Simulation summary

We ran GGA-PBE on rock-salt SiC (Fm-3m) (remark: doubtful: it includes the strain energy of another functional's geometry) and found that its total energy per atom referenced to the zinc-blende (B3) structure is 770.0 meV per atom.

When rhombohedral GaP (gallium phosphide) (R-3m, no. 166) is calculated with GGA-PBE, the total energy per atom referenced to the zinc-blende (B3) structure is 129.4 meV per atom.

When AlN (P-6m2) is calculated with GGA-PBEsol, the total energy per atom referenced to the zinc-blende (B3) structure is 745.5 meV per atom.